{"compound": "adsorbate-free Ru(0001) against model SiOCH (methylated a-SiO2, 2.8 Si-bound CH3 and 1.4 OH per square nanometre)", "system": "initial uptake of (1-ethyl-1,4-cyclohexadiene)(ethylbenzene)ruthenium after the inhibitor 3-hexyne (100 Pa; a layer with a one-molecule gap in each cell wherever it stays), precursor supplied at 10 Pa", "method": "transition-state theory on r2SCAN+rVV10 (no better than guessing on published processes)", "remark": "this method missed its lab check on sticking probabilities; first steps on ideal surfaces, not a film's selectivity; one patch of a glass that a learned potential made; the limits are for a further step that takes 1 s or no time; the slab may have a lower form; this approach missed its lab check on selectivity; uptake on Ru(0001) is rough; uptake on SiOCH may be too low", "lower limit of log_10[R_uptake(Ru(0001))/R_uptake(SiOCH)] at 150 °C": -38.4, "lower limit of log_10[R_uptake(Ru(0001))/R_uptake(SiOCH)] at 250 °C": -30.6, "lower limit of log_10[R_uptake(Ru(0001))/R_uptake(SiOCH)] at 350 °C": -25.4, "upper limit of the log10 uptake-rate ratio Ru(0001)/SiOCH at 150 °C": -36.4, "upper limit of the log10 uptake-rate ratio Ru(0001)/SiOCH at 250 °C": -26.5, "upper limit of the log10 uptake-rate ratio Ru(0001)/SiOCH at 350 °C": -20.6}